[r2SCAN+SOC] Al6AsPS4 (space group No. 12): heat of formation = -0.57 eV per atom
[r2SCAN] Zr6In3C2As (space group No. 8): heat of formation = -0.76 eV per atom
[vdW-DF-cx] MgY2GeN4 (space group No. 121): heat of formation = -1.21 eV per atom
[rSCAN] YNiGe (space group No. 129) (remark: doubtful: it includes the strain energy of another functional's geometry): heat of formation = -0.79 eV per atom
[r2SCAN+rVV10] CsRb2TcO4 (space group No. 82) (remark: doubtful: it relaxed to a cell whose proportions differ from the given one's by over 8%): heat of formation = -1.72 eV per atom
[LDA] CsRbMg2Bi2 (space group No. 99): heat of formation = -0.61 eV per atom
[LDA] H6O2ICl (space group No. 160) (remark: doubtful: it relaxed to a cell whose proportions differ from the given one's by over 8%): heat of formation = -1.11 eV per atom
[r2SCAN+D3(BJ)] GaBrI2 (space group P-1): heat of formation = -0.92 eV per atom
[LDA] Mo3Co (space group No. 65): heat of formation = 0.04 eV per atom
[BLYP] Ca2Rh2Zn (space group No. 71): heat of formation = -0.72 eV per atom
[rSCAN] CaPdRuSi2 (space group No. 119) (remark: doubtful: it includes the strain energy of another functional's geometry): heat of formation = -0.80 eV per atom
[r2SCAN+SOC] Ca2AgAl7 (space group No. 115) (remark: doubtful: it includes the strain energy of another functional's geometry): heat of formation = -0.25 eV per atom
[r2SCAN] Zn3In3AsP2Te3 (space group No. 8): heat of formation = -0.46 eV per atom
[HSE06] Mg2PbSnS4 (space group P2/m): heat of formation = -0.95 eV per atom
[r2SCAN+SOC] Zn3Ge3P3SbAs2 (space group No. 8) (remark: doubtful: it includes the strain energy of another functional's geometry): heat of formation = -0.19 eV per atom
[HSE06] Zr5TiN6 (space group No. 164) (remark: doubtful: it includes the strain energy of another functional's geometry): heat of formation = -1.82 eV per atom